1. TiClI2 [No. 40], neutral Ti vacancy, relative to the pure elements, supercell of 32 atoms: r2SCAN+D3(BJ) defect formation enthalpy ΔHf 2.32 eV
2. In3Al3As4Sb2 [No. 8], neutral antisite Sb on the In sublattice (next to 3 As and 1 Sb), relative to the pure elements, supercell of 36 atoms: r²SCAN defect formation enthalpy ΔHf 1.92 eV
3. Li3Ba2NbN4 [No. 15], neutral Nb vacancy, relative to the pure elements, supercell of 60 atoms: r2SCAN+D3(BJ) (remark: doubtful: a label or description may not fit the structure that was computed) defect formation enthalpy ΔHf 11.19 eV
4. La2Pd6Sn [No. 147], neutral interstitial La, relative to the pure elements, supercell of 27 atoms: r²SCAN defect formation enthalpy ΔHf 2.42 eV
5. YRuAl11 [P-1], neutral Y-on-Al antisite (next to 10 Al), 26-atom cell, from the pure elements: PET-OMAD-S (machine-learned potential) defect formation enthalpy ΔHf 0.49 eV
6. Sc4Sb2PS [No. 10], neutral antisite Sc on the Sb sublattice (site 1 of 2), relative to the pure elements, supercell of 32 atoms: OFR2 (remark: doubtful: it includes the strain energy of another functional's geometry) defect formation enthalpy ΔHf 4.17 eV
7. PuReB2 [No. 62], neutral antisite Re on the Pu sublattice, relative to the pure elements, supercell of 32 atoms: GGA-PBEsol defect formation enthalpy ΔHf 2.06 eV
8. Ti4MnSe8 [I-4m2], neutral Ti interstitial, 26-atom cell, from the pure elements: GGA-PBEsol defect formation enthalpy ΔHf -1.64 eV
9. Tl2HgSe2 [No. 14], neutral antisite Se on the Hg sublattice, relative to the pure elements, supercell of 30 atoms: HSE (remark: doubtful: it includes the strain energy of another functional's geometry) defect formation enthalpy ΔHf 1.99 eV
10. V7Al [No. 65], neutral vanadium vacancy (next to 2 Al and 6 V), aluminum-rich, 32 atoms/cell: PET-OMat-S (machine-learned potential) defect formation enthalpy ΔHf 2.46 eV
11. Ti4GeSb7 [No. 6], neutral Sb vacancy (site 3 of 7), relative to the pure elements, supercell of 24 atoms: r²SCAN defect formation enthalpy ΔHf 1.83 eV
12. CdHg2Te3 [No. 156], neutral Hg vacancy (site 1 of 4), relative to the pure elements, supercell of 36 atoms: r2SCAN+D3(BJ) (remark: doubtful: it includes the strain energy of another functional's geometry) defect formation enthalpy ΔHf 1.79 eV
13. AlBrI2 [No. 8], neutral interstitial Al, relative to the pure elements, supercell of 36 atoms: r2SCAN+D3(BJ) defect formation enthalpy ΔHf 2.75 eV
14. Ca2Zn3Ga4Al [P-4m2], neutral Ca interstitial, 30-atom cell, from the pure elements: DFT-LDA (remark: doubtful: it includes the strain energy of another functional's geometry) defect formation enthalpy ΔHf 1.56 eV
15. Nb2WCrC2 [P4mm], neutral C interstitial, 24-atom cell, from the pure elements: r²SCAN defect formation enthalpy ΔHf 0.95 eV
16. Y3NiCu2Al3 [No. 157], neutral Al vacancy, relative to the pure elements, supercell of 27 atoms: r²SCAN defect formation enthalpy ΔHf 2.30 eV
17. Sc2HfB6 [No. 191], neutral interstitial B, relative to the pure elements, supercell of 27 atoms: GGA-PBEsol defect formation enthalpy ΔHf 4.11 eV
18. Y2Ir3Ga [P63/mmc], neutral Ir vacancy, 36-atom cell, from the pure elements: GGA-PBEsol defect formation enthalpy ΔHf 2.30 eV
19. Sc2GeSe4 [R3m], neutral Sc vacancy (site 1 of 2), 28-atom cell, from the pure elements: SevenNet-l3i5 (machine-learned potential) (remark: doubtful: it includes the strain energy of another functional's geometry) defect formation enthalpy ΔHf 5.41 eV
20. TiPd12Sn3 [P4/mmm], neutral Pd-on-Sn antisite (site 2 of 2), 32-atom cell, from the pure elements: r²SCAN defect formation enthalpy ΔHf 1.78 eV
21. monoclinic KLuW, neutral O vacancy (site 4 of 4), relative to the pure elements, supercell of 24 atoms: HSE (remark: doubtful: it includes the strain energy of another functional's geometry) defect formation enthalpy ΔHf 5.55 eV
22. Ag3VSe4 [No. 215], neutral Se vacancy, relative to the pure elements, supercell of 32 atoms: HSE defect formation enthalpy ΔHf 1.85 eV
23. Ca3LaAl8 [R3m], neutral Al vacancy (site 4 of 4), 48-atom cell, from the pure elements: r2SCAN-L (remark: doubtful: it includes the strain energy of another functional's geometry) defect formation enthalpy ΔHf 1.40 eV
24. Hf2RuSi2 [P4/mbm], neutral Si interstitial, 30-atom cell, from the pure elements: LAK (remark: doubtful: it includes the strain energy of another functional's geometry) defect formation enthalpy ΔHf 2.19 eV